{"formula": "freestanding (111)-oriented HfO2 thin film 6 cation layers thick, cut from the ferroelectric orthorhombic Pca2_1 phase", "case": "polar axis c, 1×2 cell, with 2 × (OH⁻ added on the positive face and H⁺ added on the negative face), doped with 2 La for Hf and 1 O vacancy per 90 Å² cell, dopants in the middle layers", "xc": "r²SCAN+rVV10", "remark": "not checked against measurements", "reaction energy for La doping that consumes hexagonal La2O3 and yields monoclinic HfO2 [eV per La]": 0.797}